## WO3 (tungsten trioxide) in P21/c, No. 14, Ni interstitial (Ni_i)
DFT-r2SCAN results
remark: a lower state may be missing; this charge state isn't settled
Ni site-projected magnetic moment inside the PAW augmentation sphere, defect charge +3: 0.75 μB
Ni site-projected magnetic moment inside the PAW augmentation sphere, defect charge +2: 1.66 μB
Ni site-projected magnetic moment inside the PAW augmentation sphere, defect charge 0: 1.64 μB